{"compound": "Si substituting for Ti at the Σ3 (112)[1-10] symmetric tilt grain boundary in rock-salt TiN", "system": "Γ = 1/0.88 atoms/nm²", "method": "DFT-r2SCAN", "remark": "not checked against measurements", "solute binding energy at the most stable site relative to a substitutional site in bulk TiN, negative if bound [eV]": -1.03}